{"formula": "Ba2FeScO6", "sg": "P63mc", "xc": "r²SCAN+U with independent particles and r²SCAN+U's gap", "high-frequency dielectric constant ε∞ in the independent-particle approximation": 6.54, "absorption coefficient at 589 nm [per μm]": 21.23, "photovoltaic efficiency limit for an absorber thickness of 50 nm [%]": 17.5}
{"formula": "TlBiHf₂(BO₃)₄", "sg": "R3̄", "xc": "DFT (r2SCAN)", "calculated density [g/cc]": 6.54, "ΔE vs. competing phases [meV atom⁻¹]": 35, "atomisation energy per atom [eV/atom]": 6.45}
{"formula": "Cu₃Au₃Ta₂Te₈", "sg": "R3m", "xc": "DFT (r2SCAN)", "formation energy [eV/atom]": -0.29}
{"formula": "ordered TiGe₀.₂₅Si₀.₇₅", "sg": "P2₁/m", "xc": "DFT (r2SCAN)", "λ⟨ω²⟩ (r2SCAN) [meV²]": 128, "logarithmic moment ω_log of the Eliashberg spectral function at the r2SCAN level [meV]": 28.1}
{"formula": "Th₂Ge₂NbN₇", "sg": "P4̄2₁m", "xc": "r²SCAN with the gap of HSE06, with independent particles", "k_film(532 nm)": 0.00, "optical constant n of the film at a wavelength of 532 nm": 2.60}
{"formula": "LaLu3Pd2", "sg": "P4/mmm", "case": "(110) surface", "xc": "DFT (r2SCAN)", "surface formation energy [J/m^2]": 1.03}
{"formula": "Nb₄As₃N", "sg": "P6₃/mmc", "case": "(202̄7) surface", "xc": "DFT (r2SCAN)", "surface formation energy [J/m^2]": 1.85}
{"formula": "CuAu2TaTe4", "sg": "P-42m", "xc": "DD-r²SCANH with spin-orbit coupling", "offset of the lowest direct gap above the band gap computed with DD-r²SCANH [eV]": 0.37}